GGA-PBEsol run on fluorite-type PtGa2 (Fm-3m) finished: conduction-electron mean free path at 300 K = 7.913 nm
GGA-PBEsol run on 3R-CaSi2 (R-3m), -1.2% uniaxial strain along [11-20] finished: conduction-electron mean free path at 300 K = 13.68 nm
GGA-PBEsol run on hexagonal TaB2 finished: conduction-electron mean free path at 300 K = 6.620 nm
GGA-PBEsol run on bcc V, external pressure of 16 GPa finished: conduction-electron mean free path at 300 K = 1.920 nm
GGA-PBEsol run on CsCl-type TaMo, m/n superlattice, m = 1, n = 1 finished: conduction-electron mean free path at 300 K = 17.02 nm
r²SCAN run on L12 ScAl3 finished: conduction-electron mean free path at 300 K = 22.73 nm
r²SCAN run on MgSc (Pm-3m), on the lattice of MgLa finished: conduction-electron mean free path at 300 K = 3.806 nm
GGA-PBEsol run on Hf (Fm-3m) finished: conduction-electron mean free path at 300 K = 2.366 nm
GGA-PBEsol run on Pt (Fm-3m) finished: conduction-electron mean free path at 300 K = 5.826 nm
GGA-PBEsol run on B2 YRh (Pm-3m) finished: conduction-electron mean free path at 300 K = 22.13 nm
GGA-PBEsol run on hexagonal NbB2 finished: conduction-electron mean free path at 300 K = 7.686 nm
r²SCAN run on rock-salt LaTe (Fm-3m) finished: conduction-electron mean free path at 300 K = 4.877 nm
GGA-PBEsol run on ScTiN2 (P4/mmm), 1 + 1 superlattice finished: conduction-electron mean free path at 300 K = 6.361 nm
r²SCAN run on B1 ZrC, external pressure of 6 GPa finished: conduction-electron mean free path at 300 K = 23.64 nm
GGA-PBEsol run on Mo (Im-3m), at 10 GPa finished: conduction-electron mean free path at 300 K = 13.58 nm
GGA-PBEsol run on Ir finished: conduction-electron mean free path at 300 K = 9.090 nm
GGA-PBEsol run on CsCl-type MgRh finished: conduction-electron mean free path at 300 K = 15.68 nm
GGA-PBEsol run on rock-salt NbC (Fm-3m) finished: conduction-electron mean free path at 300 K = 4.095 nm
GGA-PBEsol run on CsCl-type PdCa (Pm-3m) finished: conduction-electron mean free path at 300 K = 22.38 nm